DFT results

With r2SCAN meta-GGA, we obtain for a Sn-on-As substitution (Sn(As)) (site 1 of 3) in Pb₂As₃O₆Br (P2₁/m) (substituted fraction x = 1/12) a net μ_spin per cell of 1 μ_B.
With r2SCAN+D3(BJ)-ATM, we obtain for a neutral O self-interstitial (Oᵢ) in SrCu₂B₂O₆ (I4/mcm) (44-atom supercell) (remark: not the ground state; doubtful: the moment doesn't fit the electron count, so bands are partly filled on this k-mesh) a net μ_spin per cell of 7.5 μ_B and a maximum local spin moment of 0.888 μ_B.
Calculations on a neutral missing F atom (V(F)) (site 1 of 2) in Li₂CrF₆ (P4₂/mnm) (36-atom supercell) with DFT (PBEsol) yield a net μ_spin per cell of 9 μ_B and a maximum local spin moment of 2.036 μ_B.
Calculations on Be substituting for Co in Fe2CoGe (F-43m) (1 in 8) with r2SCAN+rVV10 (remark: doubtful) yield a net μ_spin per cell of 45.15 μ_B.
Calculations on a neutral missing Ag atom (V(Ag)) in a sheet of AgCoCl₃ (20-atom supercell) with r2SCAN+rVV10 (remark: not the ground state) yield a net μ_spin per cell of 13 μ_B and a maximum local spin moment of 2.611 μ_B.
Calculations on an As-on-P substitution (As(P)) in ZnFePO₅ (P1̄) (substituted fraction x = 1/4) with DFT (PBEsol) yield a net μ_spin per cell of 0.003 μ_B and a maximum local spin moment of 3.520 μ_B.
With DFT-LDA, we obtain for an Ir-on-Sn substitution (Ir(Sn)) in strontium orthostannate (P4₂/ncm) (substituted fraction x = 1/4) a net μ_spin per cell of 0.999 μ_B and a maximum local spin moment of 0.558 μ_B.
With DFT-LDA, we obtain for a Sb-on-Te substitution (Sb(Te)) (site 2 of 3) in Cd₆SSe₂Te₃ (Cm) (dopant: Sb, 16.7%) (remark: doubtful) a net μ_spin per cell of 0.218 μ_B and a maximum local spin moment of 0.086 μ_B.
Calculations on Rh substituting for Co in Ru2Ir9Co (P4/mmm) (1 in 4) with r2SCAN meta-GGA (remark: doubtful) yield a net μ_spin per cell of 5.675 μ_B and a maximum local spin moment of 1.957 μ_B.
Calculations on a neutral Cl self-interstitial (Clᵢ) in RbCrCl₃ (P1̄) (30-atom supercell) with GAM (remark: not the ground state) yield a net μ_spin per cell of 23 μ_B and a maximum local spin moment of 3.757 μ_B.
Calculations on a Mn-on-Fe substitution (Mn(Fe)) in NaLa₂FeO₆ (R3̄) (substituted fraction x = 1/4) with r2SCAN+rVV10 yield a net μ_spin per cell of 11 μ_B and a maximum local spin moment of 2.478 μ_B.
Calculations on a neutral missing In atom (V(In)) (site 7 of 8) in In₈P₇Sb (R3m) (48-atom supercell) with r2SCANh (remark: doubtful) yield a net μ_spin per cell of 0.500 μ_B and a maximum local spin moment of 0.083 μ_B.
With GAM, we obtain for Bi substituting for Te in MgZn3Se3Te (P3m1) (1 in 4) (remark: doubtful: the moment doesn't fit the electron count, so bands are partly filled on this k-mesh) a net μ_spin per cell of 0.559 μ_B and a maximum local spin moment of 0.155 μ_B.
With r2SCAN meta-GGA, we obtain for a Se-on-O substitution (Se(O)) in gadolinium vanadate (I4₁/amd) (substituted fraction x = 1/24) a net μ_spin per cell of 42 μ_B and a maximum local spin moment of 6.939 μ_B.
Calculations on Sc substituting for Ca in CaPdF4 (I4/mcm) (1 in 4) with DFT (PBEsol) (remark: doubtful: the moment doesn't fit the electron count, so bands are partly filled on this k-mesh) yield a net μ_spin per cell of 0.875 μ_B and a maximum local spin moment of 0.202 μ_B.
With r2SCAN+D3(BJ), we obtain for a neutral missing Br atom (V(Br)) (2-fold site) in RbTaSBr₄ (C2) (28-atom supercell) a net μ_spin per cell of 1 μ_B and a maximum local spin moment of 0.398 μ_B.
With r2SCAN meta-GGA, we obtain for an In-on-Ge substitution (In(Ge)) in post-perovskite magnesium metagermanate (Cmcm) (dopant: In, 8.33%) a net μ_spin per cell of 1 μ_B and a maximum local spin moment of 0.096 μ_B.
Calculations on a neutral Cd-on-Ga antisite defect (Cd(Ga)) in CuCd₂GaS₄ (Cm) (32-atom supercell) with r2SCAN+D4 (remark: doubtful) yield a net μ_spin per cell of 0.187 μ_B and a maximum local spin moment of 0.094 μ_B.
With DFT (PBEsol), we obtain for a neutral missing Hf atom (V(Hf)) (site 2 of 4) in a sheet of Hf₄S₇Se (36-atom supercell) (remark: doubtful: the moment doesn't fit the electron count, so bands are partly filled on this k-mesh) a net μ_spin per cell of 1 μ_B and a maximum local spin moment of 0.392 μ_B.
Calculations on a Nb-on-Si substitution (Nb(Si)) in cubic perovskite strontium metasilicate (dopant: Nb, 25%) with DFT-LDA yield a net μ_spin per cell of 1 μ_B and a maximum local spin moment of 0.404 μ_B.
With PBEsol+SOC, we obtain for a neutral missing Al atom (V(Al)) (site 5 of 6) in Al₆P₂As₃Sb (P3m1) (48-atom supercell) (remark: doubtful: the moment doesn't fit the electron count, so bands are partly filled on this k-mesh) a net μ_spin per cell of 0.807 μ_B, a maximum local spin moment of 0.240 μ_B and a max. abs. orbital moment on a single atom of 0.002 μ_B.
Calculations on a Sn-on-Bi substitution (Sn(Bi)) in In₂PBi (I4̄2d) (substituted fraction x = 1/8) with r2SCAN meta-GGA (remark: doubtful) yield a net μ_spin per cell of 0.500 μ_B and a maximum local spin moment of 0.076 μ_B.
With MS-PBEl, we obtain for an Ir-on-Sr substitution (Ir(Sr)) (6-fold site) in tristrontium silicate (P4/ncc) (substituted fraction x = 1/12) a net μ_spin per cell of 1 μ_B and a maximum local spin moment of 0.730 μ_B.
Calculations on a Ba-on-K substitution (Ba(K)) (12-fold site) in glaserite-type K₃ScV₂O₈ (dopant: Ba, 16.7%) with vdW-DF2 yield a net μ_spin per cell of 0.995 μ_B and a maximum local spin moment of 0.273 μ_B.
Calculations on a Ga-on-Sn substitution (Ga(Sn)) in SnGeS₂Se₂ (P2₁/m) (substituted fraction x = 1/4) with optB86b-vdW (remark: doubtful: the moment doesn't fit the electron count, so bands are partly filled on this k-mesh) yield a net μ_spin per cell of 0.778 μ_B and a maximum local spin moment of 0.135 μ_B.
With HLE17, we obtain for a Ti-on-Ga substitution (Ti(Ga)) in gallium(II) sulfide (R3̄m) (dopant: Ti, 25%) (remark: doubtful) a net μ_spin per cell of 1 μ_B and a maximum local spin moment of 1.051 μ_B.
Calculations on a P-on-Zn substitution (P(Zn)) in ilmenite-type zinc metastannate (dopant: P, 25%) with r2SCAN+D3(BJ)-ATM yield a net μ_spin per cell of 1 μ_B and a maximum local spin moment of 0.166 μ_B.
Calculations on a neutral H interstitial (Hᵢ) in LiMnSb (P4/nmm) (24-atom supercell) with LDA+U yield a net μ_spin per cell of 1 μ_B and a maximum local spin moment of 4.385 μ_B.
Calculations on a Na-on-Ni substitution (Na(Ni)) in nickel orthosilicate spinel (substituted fraction x = 1/16) with BEEF-vdW yield a net μ_spin per cell of 29.07 μ_B and a maximum local spin moment of 1.553 μ_B.
Calculations on Sb substituting for Ti (site 1 of 2) in hexagonal BaTiO3 (P63/mmc) (1 in 6) with PBEsol+SOC (remark: doubtful) yield a net μ_spin per cell of 0.201 μ_B, a maximum local spin moment of 0.103 μ_B and a max. abs. orbital moment on a single atom of 0.002 μ_B.
Calculations on a neutral missing N atom (V(N)) in Mn₂FeC₆N₆ (P3̄1m) (30-atom supercell) with r2SCAN meta-GGA yield a net μ_spin per cell of 3 μ_B and a maximum local spin moment of 4.448 μ_B.
Calculations on a Be-on-Si substitution (Be(Si)) in zinc metasilicate (Ibam) (substituted fraction x = 1/8) with r2SCAN meta-GGA yield a net μ_spin per cell of 2 μ_B and a maximum local spin moment of 0.440 μ_B.